At the HSE06 level, a (10-10) film of SrPt2CuSi2 (about 11 Å thick (on the ordered crystal's own axes), with Co for the outermost Pt) shows a density of states within about 0.2 eV of the Fermi energy of 0.248 states/eV per atom and a largest local magnetic moment (spin contribution) of 1.882 μB.
According to HSE12s, a neutral Cu-on-Al antisite (site 2 of 4) in triclinic Rh2CuAgAl8 (#2) (24-atom simulation cell) has a density of states within about 0.4 eV of the Fermi energy of 0.193 states/eV per atom.
According to PBEsol, a neutral Ta monovacancy in cubic TaRhNi4 (#216) (pure-element reservoirs, 24-atom supercell) has a formation energy E_f of 5.56 eV.
According to HSE06, a Cu atom occupying a Li lattice site in cubic LiEuH3 (#221) (1/7 substitution) has a density of states within about 0.4 eV of the Fermi energy of 0.003 states/eV per atom, a net μ_spin per cell of 49 μB and a largest local magnetic moment (spin contribution) of 6.867 μB.
At the PBEsol level, hexagonal PrAgPb (#186) (remark: not the ground state) shows a density of states within about 0.2 eV of the Fermi energy of 2.632 states/eV per atom, a spin polarization near EF of 92.58 % and a largest local magnetic moment (spin contribution) of 2.118 μB.
According to PBEsol, a (1 0 0) slab of tetragonal Sr2Mn3As2O2 (#139) (7.8 Å thick) has a density of states within about 0.2 eV of the Fermi energy of 0.603 states/eV per atom, a spin polarization near EF of -48.92 % and a largest local magnetic moment (spin contribution) of 3.800 μB.
According to PBEsol, a Bi atom occupying a Mg lattice site in orthorhombic Li2MgBr4 (#65) (1/8 substitution) has a net μ_spin per cell of 1 μB.
According to BLYP, trigonal Sc3NiAu2 (#164) has a density of states within about 0.4 eV of the Fermi energy of 0.840 states/eV per atom.
At the TM level, the (001) surface of BaPtGa (P213) (3.4 Å film) (remark: doubtful: it includes the strain energy of another functional's geometry) shows a surface energy γ of 0.93 J m-2.
At the r2SCAN level, monoclinic In2GaAlN2P2 (#6) shows a V/N of 17.8 Å³/atom.
According to HSE06+D3, a sheet of Ga4TeSeS2 (Pm) (1 layer) (remark: doubtful) has an ionization energy of 5.80 eV.
According to r2SCAN, a (0 1 0) slab of monoclinic La6SbBi5 (#12) (6.9 Å thick) has a work function Φ of 3.53 eV.
According to PBEsol, a (1 0 0) slab of tetragonal Cu2NiAsS4 (#121) (13.0 Å thick) has a density of states within about 0.2 eV of the Fermi energy of 0.498 states/eV per atom.
According to PBEsol, tetragonal PtNi2CuRu4 (#99) has a V/N of 12.6 Å³/atom.
At the PBEsol level, Cu3TeS3F (R3m) shows a calculated maximum bandgap in the neighbourhood of the Fermi energy of 0.327 eV and a calculated energy gap between occupied and unoccupied states of 0.327 eV.
According to WC, a (1 1 0) slab of tetragonal Mg2Pd3Zn (#123) (8.4 Å thick) has a work function Φ of 4.15 eV.
According to DD-PBE0, a neutral Fe-on-S antisite in NaFeS2O8 (C2/m) (36-atom cell) (remark: not the ground state) has a calculated maximum bandgap in the neighbourhood of the Fermi energy of 3.696 eV, a calculated energy gap between occupied and unoccupied states of 3.696 eV, a net μ_spin per cell of 17 μB and a largest local magnetic moment (spin contribution) of 4.201 μB.
At the MACE-MPA-0 (machine-learned potential) level, tetragonal Ti3MoCo2 (#123) shows a G_VRH of 47.50 GPa, a Young's modulus (Voigt–Reuss–Hill average) of 130.0 GPa, a stiffness matrix element C11 of 246.0 GPa, a stiffness matrix element C12 of 139.6 GPa, a stiffness matrix element C13 of 117.7 GPa and a stiffness matrix element C33 of 242.6 GPa.
At the r2SCAN level, hexagonal Ru7Ir3 (#187) shows a heat of formation of 0.00 eV per atom.
According to r2SCAN+D3(BJ)-ATM, Se substituting for S (site 2 of 10) in AgZn3InS5 (P1) (1 in 20) (remark: doubtful: it includes the strain energy of another functional's geometry) has a substitution energy of 0.41 eV.
According to AM05, CuAl11 (C2/m) has a density of states within about 0.4 eV of the Fermi energy of 0.385 states/eV per atom.
At the r2SCAN level, a neutral O self-interstitial in rhombohedral ordered In0.5Al0.5O (#166) (28-atom simulation cell) shows a calculated maximum bandgap in the neighbourhood of the Fermi energy of 1.169 eV and a calculated energy gap between occupied and unoccupied states of 1.169 eV.
At the r2SCAN level, MgY2HfO6 (P21/c) shows an a-axis lattice constant of 5.396 Å, a length of lattice vector b of 5.675 Å and a lattice parameter c of 9.490 Å.
According to PBEsol, a neutral N vacancy in Ti3ZnN2 (P63/mmc) (48-atom cell) has a density of states within about 0.4 eV of the Fermi energy of 0.542 states/eV per atom.
According to HSE06, a neutral Hf monovacancy (8-fold site) in monoclinic Hf2NiSi2 (#12) (30-atom simulation cell) (remark: doubtful: the average over energy may be far from the value at the Fermi level itself, and can even change the other way) has a density of states within about 0.4 eV of the Fermi energy of 0.340 states/eV per atom.
According to r2SCAN+rVV10+SOC, a (10-10) slab of trigonal Zr3RuRh2 (#164) (4.0 Å thick) (remark: doubtful: it includes the strain energy of another functional's geometry) has a surface energy γ of 2.20 J m-2.
According to HSE06, a neutral N monovacancy (site 4 of 7) in trigonal Ga6Al2N7P (#156) (48-atom simulation cell) has a density of states within about 0.4 eV of the Fermi energy of 0.071 states/eV per atom.
According to vdW-DF2, a neutral Rb monovacancy in rhombohedral RbSnCl3 (#148) (30-atom simulation cell) has a net μ_spin per cell of 0.984 μB and a largest local magnetic moment (spin contribution) of 0.136 μB.
At the PBEsol level, an In atom occupying an Al lattice site in tetragonal WFe2Al (#123) (1/8 substitution) shows a density of states within about 0.4 eV of the Fermi energy of 0.876 states/eV per atom, a spin polarization near EF of 40.30 %, a net μ_spin per cell of 7.686 μB and a largest local magnetic moment (spin contribution) of 0.646 μB.
At the rev-vdW-DF2 level, orthorhombic VWB4 (#47) shows a density of states within about 0.4 eV of the Fermi energy of 0.481 states/eV per atom.
According to rev-vdW-DF2, the (110) surface of ScZrRuGa (P4mm) (4.6 Å film) has a work function Φ of 4.07 eV.
According to PBEsol, a neutral Mg vacancy (6-fold site) in MgZnSnO4 (Cm) (28-atom cell) has a calculated maximum bandgap in the neighbourhood of the Fermi energy of 0.698 eV and a calculated energy gap between occupied and unoccupied states of 0.000 eV.